Q: What does DFT-PBEsol give for AlSc2YN4 [I-4m2] (+1.5% biaxial strain in the (001) plane) (remark: doubtful: the gap is so narrow that the bands may be inverted)?
A: The CBM effective mass is 0.23 mₑ.

Q: What does DFT-PBEsol give for Al3Sc4N7 [R-3m] (+2% biaxial strain in the (0001) plane, other dimensions held)?
A: The CBM effective mass is 0.34 mₑ.

In the lab, GaInP2 (partially ordered, R3m) shows an electron mass of 0.08 m_e (film, from linear shift of interface free-electron to acceptor line in GaAs/GaInP2 heterostructure, magneto-photoluminescence).
Task: estimate the revPBE result for CuPt-ordered GaInP2 [R3m].
Answer: CBM effective mass 0.10 mₑ

Task: estimate the DFT-r2SCAN result for Tl2Cs2Br3Cl3 [Fmm2] (+1.6% uniaxial strain along [010], other dimensions held).
Answer: CBM effective mass 0.29 mₑ

Q: What does DFT-PBE give for GeSiO4 [C222_1] (+1% uniaxial strain along [001])?
A: The CBM effective mass is 0.53 mₑ.

Q: What does DFT-PBEsol give for ZnHgS2 [Cm] (-1.5% uniaxial strain along [010])?
A: The CBM effective mass is 0.07 mₑ.

Q: What does DFT-PBEsol give for Al2Ga2B3As7 [I-4m2] (at 10 GPa)?
A: The CBM effective mass is 0.55 mₑ.

Q: What does DFT-PBEsol give for Zn2Ca3SrN4 [Amm2] (+1.5% biaxial strain in the (001) plane, other dimensions held) (remark: doubtful)?
A: The CBM effective mass is 1.31 mₑ.

Task: estimate the PBE+D4 result for Mg3Zn2O5 [C2/m] (-0.8% biaxial strain in the (001) plane).
Answer: CBM effective mass 0.28 mₑ

Task: estimate the WC result for barium copper sulfur fluoride [P4/nmm] (on the lattice of BaCuSeF).
Answer: CBM effective mass 0.47 mₑ

Q: What does DFT-r2SCAN give for K4ZnAsP [R3m]?
A: The CBM effective mass is 0.28 mₑ.

Task: estimate the DFT-PBE result for a nanosheet of germanium selenide (remark: doubtful).
Answer: CBM effective mass 0.20 mₑ

Task: estimate the DFT-r2SCAN result for Ga2Al2PAs3 [P-4m2] (-1% biaxial strain in the (001) plane).
Answer: CBM effective mass 0.33 mₑ

Q: What does DFT-PBEsol give for ZnMg2CdO4 [Pm]?
A: The CBM effective mass is 0.24 mₑ.

Q: What does DFT-PBE give for Ge3Si [P3m1] (-1.5% biaxial strain in the (0001) plane) (remark: doubtful: the gap is so narrow that the bands may be inverted)?
A: The CBM effective mass is 0.18 mₑ.

Task: estimate the DFT (LDA) result for PZT 50/50 [Pmm2] (remark: doubtful).
Answer: CBM effective mass 0.95 mₑ

Task: estimate the DFT-PBE result for AlIn2N3 [I-4m2].
Answer: CBM effective mass 0.07 mₑ

Task: estimate the rSCAN result for arsenopyrite iron arsenic sulfide (+2.25% shear strain between [100] and [010]).
Answer: CBM effective mass 2.89 mₑ

Task: estimate the PBE+D3(BJ) result for Ga4Te3Se [P3m1] (+1% uniaxial strain along [0001]) (remark: doubtful).
Answer: CBM effective mass 0.27 mₑ

Q: What does DFT (LDA) give for h-boron nitride [P6_3/mmc] (-1.5% biaxial strain in the (0001) plane)?
A: The CBM effective mass is 0.51 mₑ.

Task: estimate the GFN1-xTB (tight binding) result for beta-copper(I) tetraiodomercurate(II) [I-42m] (+2.4% uniaxial strain along [110]).
Answer: CBM effective mass 0.25 mₑ

Q: What does RPBE give for a nanosheet of GaGe2SbS5?
A: The CBM effective mass is 0.63 mₑ.

Task: estimate the LAK result for TaBiCa2O6 [Pmm2].
Answer: CBM effective mass 2.23 mₑ

In experiments on SiO2 (amorphous), the electron mass is 0.5 m_e (film, tunnelling effective mass, thermally grown thin oxide, Fowler-Nordheim tunnelling).
Q: What does DFT-PBE give for α-quartz silica [P3_221] (+1.2% biaxial strain in the (0001) plane)?
A: The CBM effective mass is 0.50 mₑ.